Calculated properties

the oxidation of the Ge-Si bond in the SiGe cluster model GeF3-SiH3 by aqueous peracetic acid (+3 explicit H₂O, c(etchant) = 1 mol/L, stepwise oxidation, alternative to the most favorable path found) was studied in ωB97M-V/C-PCM//B3LYP-D4 (remark: this method missed its lab check; rough, as a constrained structure stands in for a saddle; ωB97M-V's barriers for Ge and SiGe are far above those from measured etch rates), where its Gibbs energy barrier at 25 °C (largest rise from the reactants or any minimum reached first) equals 80.1 kJ/mol.

Ge–H cleavage of Ge(GeH3)2(OH)-H by HF2⁻ (germanium cluster model, aqueous) (associative pathway, 3 additional explicit waters, etchant concentration 1 mol/L) was studied in ωB97M-V/C-PCM//B3LYP-D4 (remark: this method missed its lab check; ωB97M-V's barriers for Ge and SiGe are far above those from measured etch rates), where its Gibbs energy barrier at 25 °C (largest rise from the reactants or any minimum reached first) equals 120.0 kJ/mol and its log10 of the Eyring rate per bond in s⁻¹ (25 °C, 1 mol/L of etchant) equals -8.2.

Within LC-ωPBE-D3(BJ)/SMD//B3LYP-D4, Si-N bond breaking by HF(aq) in a cluster model of polysilazane or H-rich silicon nitride (SiH3-NHSiH3) (associative pathway, 3 additional explicit waters, etchant concentration 1 mol/L) (remark: this method missed its lab check; ωB97M-V's Si-N barriers are far below those from measured etch rates) is found to have a Gibbs energy barrier at 25 °C (largest rise from the reactants or any minimum reached first) of 56.6 kJ/mol and a log10 of the Eyring rate per bond in s⁻¹ (25 °C, 1 mol/L of etchant) of 2.9.

Within LC-ωPBE-D3(BJ)/SMD//B3LYP-D4, hydrolytic Si–N scission by liquid H2O in a SiH(OH)2-NHSiH3 cluster representing silicon nitride (+3 explicit H2O, pure H2O, direct, no adduct) (remark: this method missed its lab check; ωB97M-V's Si-N barriers are far below those from measured etch rates) is found to have a Gibbs energy barrier at 25 °C (largest rise from the reactants or any minimum reached first) of 83.0 kJ/mol and a log10 of the Eyring rate per bond in s⁻¹ (25 °C, in pure water) of -1.7.